Task: estimate the optB88-vdW result for ordered PtS0.75Se0.75Te0.5 [P3m1] (remark: doubtful: it includes the strain energy of another functional's geometry).
Answer: E_form 0.1 eV atom⁻¹

Task: estimate the PBEsol result for WCo [Pm-3m].
Answer: density of states within about 0.4 eV of the Fermi energy 1.459 states/eV per atom, Γ-point frequency of the computational cell's topmost phonon branch 130.2 cm⁻¹ and largest single-site spin moment (m_max) 0.999 Bohr magnetons

Task: estimate the PBE result for Zr3Si5C8 [P3m1] (+1% uniaxial strain along [0001]) (remark: without LO-TO splitting).
Answer: highest optical phonon frequency at Γ 843 cm⁻¹

Task: estimate the WC result for Cs2FeGaS4 [C2] (+3% biaxial strain in the (001) plane).
Answer: net magnetization 0.0 Bohr magnetons per atom

Task: estimate the CHGNet 0.3.0 (machine-learned potential) result for Hf3Si5C4Ge4 [P3m1] (at 5 GPa) (remark: doubtful: it relaxed to a cell whose proportions differ from the given one's by over 8%).
Answer: average volume per atom 16 Å3/atom

Task: estimate the rigid-ion Morse (force field) result for ordered Ge0.5Si0.5O2 [C2] (+3% biaxial strain in the (010) plane).
Answer: average in-plane stress (σxx + σyy)/2 (tensile > 0) 2.437 GPa

Q: What does LDA give for GaAlAsSb [P3m1] (-0.8% uniaxial strain along [0001]) (remark: without LO-TO splitting)?
A: The highest optical phonon frequency at Γ is 332 cm⁻¹.

Task: estimate the PET-OMAD-S (machine-learned potential) result for TaSi5C6 [P3m1].
Answer: C44 47.03 GPa

Task: estimate the LDA result for a sheet of MoReS4 (+1% uniaxial strain along a shortest lattice vector).
Answer: electron work function 4.7 eV

Task: estimate the SevenNet-l3i5+D3(BJ) (machine-learned potential) result for rhombohedral BaTiO3 [R3m] (+3% shear strain between [0001] and [11-20]).
Answer: strain energy per atom 1.273 meV per atom and τ 0.958 GPa

Q: What does optB88-vdW give for tetragonal lead titanate [P4mm] (-2% biaxial strain in the (110) plane) (remark: doubtful)?
A: The electron effective mass is 0.77 mₑ.

Q: What does PBEsol give for Y2TaNbO8 [C2] (+0.75% uniaxial strain along [001])?
A: The average volume per atom is 12 Å3/atom.

Task: estimate the PBE result for SnSi5Ge6 [Cm].
Answer: average volume per atom 23 Å3/atom

Q: What does EAM (force field) give for TiW [Cmmm] (-1% biaxial strain in the (001) plane) (remark: without LO-TO splitting)?
A: The highest optical phonon frequency at Γ is 286 cm⁻¹.

Task: estimate the optB88-vdW result for HfSSe [P3m1] (-1.2% biaxial strain in the (0001) plane).
Answer: average volume per atom 23 Å3/atom

Task: estimate the PBE result for cubic barium zirconate (at 4.5 GPa) (remark: doubtful).
Answer: static k value 64
When BaZrO3 (Pm-3m) at ambient pressure is measured, the static permittivity is 39.

Q: What does PBEsol+SOC give for a sheet of ReSnS4?
A: The electron work function is 5.5 eV.

Task: estimate the PET-OMat-S (machine-learned potential) result for CoMnLa [Imma] (+3% biaxial strain in the (001) plane).
Answer: strain energy per atom 0.563 meV per atom and average in-plane stress (σxx + σyy)/2 (tensile > 0) 0.686 GPa

Q: What does r²SCAN give for Al6P5As [Cm] (on the lattice of Ga6P5As) (remark: doubtful)?
A: The electron effective mass is 0.32 mₑ.

Q: What does PBE0@PBE give for molybdomenite (lead selenite) (+1% uniaxial strain along [100])?
A: The calculated smallest direct gap is 4.705 eV.
Experimentally, unstrained PbSeO3 (P21/m) has a band gap of 3.17 eV.

Q: What does PBE give for tetragonal LaOCl [P4/nmm] (+3% biaxial strain in the (100) plane)?
A: The electron effective mass is 1.03 mₑ.

Task: estimate the PBEsol result for Ta2NbW3 [Cmmm] (-2% biaxial strain in the (001) plane).
Answer: average volume per atom 16 Å3/atom

Task: estimate the PET-MAD-S 1.6 (machine-learned potential) result for Nb3WSi2 [C2] (remark: without LO-TO splitting).
Answer: highest optical phonon frequency at Γ 424 cm⁻¹

Q: What does PBE+D3(BJ) give for NiPtS2 [R3m]?
A: The average volume per atom is 16 Å3/atom.

Task: estimate the PBE result for Co3Cr3Ta6C2 [Imm2].
Answer: largest single-site spin moment (m_max) 0.010 Bohr magnetons

Task: estimate the MACE-MPA-0 (machine-learned potential) result for Sn2CuAg2Ni3 [Pmm2] (remark: doubtful: it relaxed to a cell whose proportions differ from the given one's by over 8%).
Answer: lowest zone-center optical phonon frequency (negative if imaginary) 67.13 cm⁻¹

Task: estimate the PBE result for ordered CdS0.5Se0.5 [Cm] (-0.5% biaxial strain in the (100) plane).
Answer: reciprocal of the direction-averaged inverse hole effective mass 0.245 mₑ, strain energy per atom 0.339 meV per atom and average in-plane stress (σxx + σyy)/2 (tensile > 0) -0.321 GPa

Task: estimate the LDA result for Cr2Nb2C3Si [P3m1].
Answer: density of states within about 0.4 eV of the Fermi energy 0.735 states/eV per atom, spin polarization near the Fermi level 14.12 % and largest single-site spin moment (m_max) 1.101 Bohr magnetons

Task: estimate the PBEsol result for body-centered cubic rubidium.
Answer: density of states within about 0.2 eV of the Fermi energy 0.891 states/eV per atom, average vF 7.336 10⁵ m/s, arithmetic mean of the Voigt and Reuss shear moduli 0.94 GPa, VRH Young's modulus 2.57 GPa, C11 3.36 GPa and C12 2.82 GPa
In experiments on it, the shear modulus is 0.912 GPa (bcc (A2)), the Young's modulus is 2.35 GPa (bcc, 298 K), the C11 is 2.96 GPa (bcc) and the C12 is 2.44 GPa (single crystal, 298 K).

Task: estimate the MACE-MPA-0 (machine-learned potential) result for WHf2SiO8 [I-4m2] (remark: without LO-TO splitting).
Answer: highest optical phonon frequency at Γ 900 cm⁻¹

Q: What does LDA give for NiCoGeSi [Pmn2_1] (-1.2% biaxial strain in the (001) plane)?
A: The density of states within about 0.2 eV of the Fermi energy is 0.355 states/eV per atom, the strain energy per atom is 3.591 meV per atom and the average in-plane stress (σxx + σyy)/2 (tensile > 0) is -4.005 GPa.

Task: estimate the PBE result for Al6TaTi [P4/mmm].
Answer: lowest zone-center optical phonon frequency (negative if imaginary) 135.9 cm⁻¹